Calculated properties

Q: What does GFN1-xTB (tight binding) give for Mo2 S3 Se1 (C2/m, No. 12) (-0.8% biaxial strain in the (100) plane)?
A: The electron effective mass is 1.11 m_e.

Task: estimate the DFT (LDA) result for Ge1 Mg2 O6 Sn1 (R3, No. 146).
Answer: electron effective mass 0.33 m_e

Q: What does rev-vdW-DF2 give for Mo1 Se3 Te1 W1 (P3m1, No. 156) (-1.5% uniaxial strain along [11-20]) (remark: doubtful)?
A: The electron effective mass is 0.52 m_e.

Task: estimate the PBEsol+D3(BJ) result for Al1 Ga7 P8 (P-4m2, No. 115).
Answer: electron effective mass 0.32 m_e

Q: What does DFT-PBE give for Ga2 N3 Y1 (P-3m1, No. 164) (on the lattice of YSc2N3) (remark: doubtful)?
A: The electron effective mass is 0.10 m_e.

Q: What does DFT-PBE give for Se4 Si1 Sn1 (C2, No. 5) (-4.5% biaxial strain in the (010) plane, other dimensions held)?
A: The electron effective mass is 0.40 m_e.

Task: estimate the DFT (LDA) result for ZnSnGe2O7 (C2).
Answer: electron effective mass 0.25 m_e

Q: What does DFT-PBEsol give for rhombohedral BaTiO3 (R3m) (+3% biaxial strain in the (0001) plane, other dimensions held)?
A: The electron effective mass is 2.13 m_e.
In experiments on unstrained BaTiO3 (phase not stated), the electron mass is 10 m_e (smallest effective mass, slightly oxygen-deficient).